## NbMnN (#119)
PBEsol results
remark: doubtful: it includes the strain energy of another functional's geometry
energy of formation: -0.65 eV per atom

## HfZr3N4 (Cmmm)
PET-OMat-S (machine-learned potential) results
energy of formation: -1.82 eV per atom

## Ba3LaPb2 (#71)
MACE-MPA-0 (machine-learned potential) results
energy of formation: -0.44 eV per atom

## InAu3O2 (#51)
SevenNet-0 (machine-learned potential) results
energy of formation: -0.30 eV per atom